Simulation summary

r2SCAN+U run on NiV2O6 (nickel metavanadate) (P2/m, #10) finished: bulk modulus = 49 GPa
r²SCAN run on PbLa2TeO8 (P-1, #2) finished: bulk modulus = 131 GPa
r²SCAN run on CaAu2HfO4 (P2/m, #10) finished: bulk modulus = 126 GPa
r²SCAN run on Ti11Si5 (Amm2, #38) finished: bulk modulus = 135 GPa
r2SCAN+rVV10 run on SbAs3O6 (P4_332, #212) finished: bulk modulus = 18 GPa
r²SCAN run on FeCoGa6 (Cmmm, #65) finished: bulk modulus = 113 GPa
r²SCAN run on ordered Nb2Se0.5S0.5 (P4mm, #99) finished: bulk modulus = 69 GPa
r2SCAN+rVV10 run on CsCuHfSe3 (P2_1/m, #11) finished: bulk modulus = 37 GPa
r²SCAN run on ScCoGa (Pnma, #62) finished: bulk modulus = 95 GPa
r²SCAN run on ordered Zr0.5Ti0.5Co2 (F-43m, #216) finished: bulk modulus = 170 GPa
r²SCAN run on pyrochlore lanthanum cerate finished: bulk modulus = 140 GPa
r²SCAN run on Ni2Ga3 (P-3m1) finished: bulk modulus = 141 GPa
r²SCAN run on Cs7LiPt4Br8Cl16 (Cmm2, #35) finished: bulk modulus = 10 GPa
r²SCAN run on Mg5In2Ga4O8(PO4)4 (C2/m, #12) finished: bulk modulus = 125 GPa
r²SCAN run on Zr3Ti3BSb2 (P-62m, #189) finished: bulk modulus = 130 GPa
r²SCAN run on CaLa7Bi7TeO32 (P2) finished: bulk modulus = 116 GPa